First-principles data

With rVV10, we obtain for Pt₂Sn₂VSe₁₀ (space group P-3m1) a lattice constant a of 3.825 Å and a lattice constant c of 28.12 Å.